Calculated properties

compound, space group, case, method, remark, calculated widest gap near the Fermi level [eV], calculated gap between filled and empty levels [eV], net spin moment of the cell [μB], largest spin moment on one atom [μB]
RuScSr₂O₆, R3̄, "neutral interstitial O, 30-atom simulation cell", HSE06, not the ground state, 1.960, 1.960, 9, 1.826